Calculated properties

monoclinic HgSc2Se2Te2 [C2], at the lattice parameters of HgGa2Se2Te2 by HSE06 => mean nearest-neighbour distance 2.613 Å, avg. NN distance at the Sc site (4 neighbors) 2.641 Å
rhombohedral double perovskite Ba2BiTaO6, (10-10) plane strained biaxially by +2%, remaining dimensions unchanged by r²SCAN => mean nearest-neighbour distance 2.197 Å, shortest bond length from O to its first coordination sphere 2.008 Å, longest O–X distance (X = first-shell neighbor) 2.013 Å
tetragonal Lu6Pb3O2 [I4/mmm], at the lattice parameters of La6Pb3O2 by r²SCAN => mean nearest-neighbour distance 2.601 Å, mean distance between the Lu site and its first-shell neighbors 2.420 Å
Ba3FeBi2O9 [P-3m1], +2.25% shear strain between [11-20] and [1-100] by r²SCAN => mean nearest-neighbour distance 2.243 Å, shortest bond length from Fe to its first coordination sphere 1.991 Å, longest Fe–X distance (X = first-shell neighbor) 2.041 Å